DFT results

According to LDA, Mo1 Ta1 [Cmmm, #65] has a crystallographic density Dx of 14.39 g cm⁻³, a mean nearest-neighbour (NN) spacing of 2.718 angstrom, a lattice parameter along the a axis of 3.174 angstrom, a b-axis length of 4.562 angstrom, a unit-cell parameter c of 4.414 angstrom and an average distance from the Mo site to its 8 nearest neighbors of 2.748 angstrom. According to PBE, Ca2GaVO6 [P21/c] has a crystallographic density Dx of 4.409 g cm⁻³, a mean nearest-neighbour (NN) spacing of 1.978 angstrom, a lattice parameter along the a axis of 7.711 angstrom, a b-axis length of 5.338 angstrom, a unit-cell parameter c of 5.431 angstrom and an interaxial angle β in the conventional cell of 90.03 deg. At the PBEsol level, Na6 Se1 Si1 [P-6m2, #187] shows a crystallographic density Dx of 1.942 g cm⁻³, a mean nearest-neighbour (NN) spacing of 2.922 angstrom, a lattice parameter along the a axis of 5.139 angstrom, a unit-cell parameter c of 9.159 angstrom and an average distance from the Si site to its 11 nearest neighbors of 3.136 angstrom. According to PBEsol, Bi3 Sr5 [P63/mcm, #193] has a crystallographic density Dx of 5.931 g cm⁻³, a mean nearest-neighbour (NN) spacing of 3.361 angstrom, a lattice parameter along the a axis of 9.641 angstrom, a unit-cell parameter c of 7.408 angstrom and a mean radius of the first coordination shell around the strontium site of 3.683 angstrom. Experiment gives Bi3 Sr5 (P63/mcm) a density of 5.77 g/cm³ (Mn5Si3 type, X-ray diffraction) and a = 9.63, c = 7.67 Å (Mn5Si3 type). At the PBE level, Al2 La1 O6 Ti1 [P4/mmm, #123] shows a crystallographic density Dx of 5.443 g cm⁻³, a mean nearest-neighbour (NN) spacing of 1.989 angstrom, a lattice parameter along the a axis of 3.735 angstrom, a unit-cell parameter c of 7.364 angstrom and an average distance from the Ti site to its 12 nearest neighbors of 2.583 angstrom. According to PBE+D3(BJ), Ga2 S1 Se3 Tl2 [P3m1, #156] has a crystallographic density Dx of 6.346 g cm⁻³, a mean nearest-neighbour (NN) spacing of 2.574 angstrom, a lattice parameter along the a axis of 3.901 angstrom, a unit-cell parameter c of 16.22 angstrom and an average distance from the Tl site to its 4 nearest neighbors of 2.719 angstrom. According to PBEsol, In3 P2 Sb1 [C2221, #20] has a crystallographic density Dx of 5.191 g cm⁻³, a mean nearest-neighbour (NN) spacing of 2.595 angstrom, a lattice parameter along the a axis of 6.102 angstrom, a b-axis length of 18.17 angstrom and a unit-cell parameter c of 6.095 angstrom. According to PBEsol, Al1 In2 O6 Sc1 [P4/mmm, #123] has a crystallographic density Dx of 5.797 g cm⁻³, a mean nearest-neighbour (NN) spacing of 2.027 angstrom, a lattice parameter along the a axis of 3.864 angstrom, a unit-cell parameter c of 7.626 angstrom and an average distance from the In site to its 12 nearest neighbors of 2.721 angstrom. At the PBE level, Ag4 Ge1 Mg1 [P-6m2, #187] shows a crystallographic density Dx of 8.069 g cm⁻³, a mean nearest-neighbour (NN) spacing of 2.742 angstrom, a lattice parameter along the a axis of 4.672 angstrom, a unit-cell parameter c of 5.752 angstrom and a mean radius of the first coordination shell around the silver site of 2.985 angstrom. At the PBEsol level, Hf1 Nb1 O6 Sn2 [Fm-3m, #225] shows a crystallographic density Dx of 7.505 g cm⁻³, a mean nearest-neighbour (NN) spacing of 2.178 angstrom, a lattice parameter along the a axis of 8.119 angstrom and an average distance from the Nb site to its 6 nearest neighbors of 1.997 angstrom. According to PBE, B5 C1 Gd1 [P4mm, #99] has a crystallographic density Dx of 5.556 g cm⁻³, a mean nearest-neighbour (NN) spacing of 1.780 angstrom, a lattice parameter along the a axis of 4.140 angstrom, a unit-cell parameter c of 3.894 angstrom and an average distance from the Gd site to its 24 nearest neighbors of 2.984 angstrom. According to r²SCAN, hexagonal Ni2In [P63/mmc] has a crystallographic density Dx of 9.418 g cm⁻³, a mean nearest-neighbour (NN) spacing of 2.508 angstrom, a lattice parameter along the a axis of 4.268 angstrom, a unit-cell parameter c of 5.190 angstrom and an average distance from the In site to its 11 nearest neighbors of 2.663 angstrom. When it is measured, a = 4.18, c = 5.13 Å (B82).